* monoclinic WO5P (space group C2/c, no. 15): r2SCAN+U mean net atomic charge of W from Bader analysis 3.03 e, mean net atomic charge of P from Bader analysis 3.91 e, mean net atomic charge of O from Bader analysis -1.39 e
* trigonal IrPtMnO6 (space group P-31c, no. 163): r2SCAN+U mean net atomic charge of Mn from Bader analysis 1.76 e, mean net atomic charge of Pt from Bader analysis 1.70 e, mean net atomic charge of Ir from Bader analysis 2.11 e, mean net atomic charge of O from Bader analysis -0.93 e
* tetragonal Ga7PdCa2 (space group P-4m2, no. 115): DFT-r2SCAN mean net atomic charge of Ca from Bader analysis 1.40 e, mean net atomic charge of Pd from Bader analysis -0.85 e, mean net atomic charge of Ga from Bader analysis -0.28 e
* orthorhombic AlNiMg14O16 (space group Pmmm, no. 47): r2SCAN+U mean net atomic charge of Mg from Bader analysis 1.74 e, mean net atomic charge of Ni from Bader analysis 0.63 e, mean net atomic charge of Al from Bader analysis 2.57 e, mean net atomic charge of O from Bader analysis -1.73 e
* rhombohedral Sb3As2 (space group R-3m, no. 166): r2SCAN+rVV10 mean net atomic charge of Sb from Bader analysis 0.25 e, mean net atomic charge of As from Bader analysis -0.38 e
* trigonal NpTlRbF6 (space group P-31c, no. 163): r2SCAN+U mean net atomic charge of Rb from Bader analysis 0.92 e, mean net atomic charge of Tl from Bader analysis 0.91 e, mean net atomic charge of Np from Bader analysis 2.77 e, mean net atomic charge of F from Bader analysis -0.77 e
* tetragonal Ru2MnNb (space group P4/mmm, no. 123): DFT-r2SCAN mean net atomic charge of Nb from Bader analysis 1.27 e, mean net atomic charge of Mn from Bader analysis 0.67 e, mean net atomic charge of Ru from Bader analysis -0.97 e
* cubic AlZnPtSc (space group F-43m, no. 216): DFT-r2SCAN mean net atomic charge of Sc from Bader analysis 1.55 e, mean net atomic charge of Pt from Bader analysis -2.55 e, mean net atomic charge of Zn from Bader analysis -0.41 e, mean net atomic charge of Al from Bader analysis 1.41 e